Simulation summary

formula; symmetry; system; method; remark; result; experiment
AgErTe2; P-42_1m, #113; -; hybrid DFT (HSE06); -; heat of formation -1.1 eV atom⁻¹; -
BeGeAsP; I212121; -; hybrid DFT (HSE06); -; heat of formation -0.3 eV atom⁻¹; -
ZrCuTlSe3; Cmcm, #63; -; HSE06 with spin-orbit coupling where it matters, at 300 K; -; valence-band DOS effective mass md* from HSE06 1.05 m_e; -
inverse spinel SnZn2O4 (101) surface; Imma, #74; -; r²SCAN+rVV10; -; ionization potential 5.1 eV; SnZn2O4 (Fd-3m): ionisation energy 7.94 eV
ordered Hf0.9375Ti0.0625O2; Cm, #8; -; DFT (r2SCAN); -; "elastic shear modulus 100 GPa; Young's modulus (Y) 263 GPa"; -
SnZn2SiN4; Pmn2_1, #31; -; a search for surface states (r²SCAN+rVV10); -; calculated surface Eg with a semi-local functional 1.43 eV; -
Ta8SnZn15N24; P1, #1; -; r²SCANh; -; mean atomic volume 13 Å³/atom; -
Tb2Ni2Zn; Immm; (001) surface; RPBE; -; H adsorption energy (RPBE) -0.32 eV; -
Sn2Ge4Te7; R-3m, #166; -; r²SCAN+rVV10; -; bulk modulus B0 36 GPa; -
Zn11Rb; I4_1/amd, #141; -; DFT (r2SCAN); -; "elastic shear modulus 50 GPa; Young's modulus (Y) 122 GPa"; -
WFeLaCaO6; P1, #1; -; r²SCAN+U; -; mean atomic volume 12 Å³/atom; -
GaO; Imm2; -; DFT (r2SCAN); -; high-frequency dielectric constant ε∞ (r2SCAN) 4.10; -
Al16InSb15O48; R3, #146; -; optB86b-vdW; -; mean atomic volume 14 Å³/atom; -
NbInO3 (331) surface; Fd-3m, #227; -; DFT (r2SCAN); -; surface energy γ 0.8 J/m^2; -
Mn2Nd2BaO7; I4/mmm, #139; -; DFT (r2SCAN); -; bulk modulus B0 164 GPa; -
Li2SrGeS4; I-42m; -; DD-r²SCANH with spin-orbit coupling; -; DD-r2SCANH minimum direct gap minus fundamental gap 0.00 eV; -
Nd2PbSi2S8; Cc, #9; -; DFT (r2SCAN); -; bulk modulus B0 45 GPa; -
Zn16CdHg7Mg8S32 (101) surface; P-42m, #111; -; DFT (r2SCAN); -; surface energy γ 0.5 J/m^2; -
Mn15Ca8NaSb16; Cm, #8; -; r²SCAN+rVV10; -; mean atomic volume 26 Å³/atom; -
Al3Ca3N5; P-1, #2; -; G0W0 with the Bethe-Salpeter equation (from r²SCAN); estimated for the indirect exciton, with the direct one at 4.21 eV; calculated optical band gap (G0W0-BSE) 4.09 eV; -
Ir4Tm5Ge10 (110) surface; P4/mbm, #127; -; the study of adsorption in BEEF-vdW (on RPBE's structures); -; "BEEF-vdW ensemble uncertainty in the H adsorption energy 0.08 eV; BEEF-vdW uncertainty in the adsorption energy of CO 0.19 eV; σ_BEEF-vdW(ΔE_ads(H) − ΔE_ads(CO)) 0.17 eV"; -
Cu2Ga2Te3S; C2; -; r²SCAN+rVV10; -; "calculated density 5.76 g/cm3; ΔE vs. competing phases 29 meV atom⁻¹; cohesive energy per atom 3.50 eV atom⁻¹"; -
RbSbTe2; R-3m, #166; -; r²SCAN+rVV10; -; mean atomic volume 37 Å³/atom; -
Ta4AlC3; P63/mmc; dilute Yb solute; DFT (r2SCAN); -; "ytterbium heat of solution -1.29 eV; ΔH_sol(Yb) at saturation -0.13 eV; lattice volume change per dissolved ytterbium atom 2.3 Å³"; -
SnInO2; R-3m, #166; -; DFT (PBEsol); -; bulk modulus B0 116 GPa; -
SrTe2; I4/mcm; -; r²SCAN+rVV10; -; heat of formation -1.3 eV atom⁻¹; -
Pd7Rh; Fm-3m, #225; -; DFT (r2SCAN); -; mean atomic volume 15 Å³/atom; -
Sr7CdAl12O24Se2; R3m; -; hybrid DFT (HSE06); -; heat of formation -3.0 eV atom⁻¹; -
Hf6Co16Ge7; Fm-3m; -; r²SCAN+rVV10; -; bulk modulus B0 194 GPa; -
tetragonal perovskite TaSrO2N; -; -; DFT (r2SCAN); -; heat of formation -2.6 eV atom⁻¹; -
LiSc2Os; Fm-3m; (210) surface; r²SCAN+rVV10; -; surface energy γ 1.6 J/m^2; -
CuCr2Te4; Fd-3m; (100) surface; DFT (r2SCAN); -; non-dissociative H2O adsorption energy with the r2SCAN functional -0.80 eV; -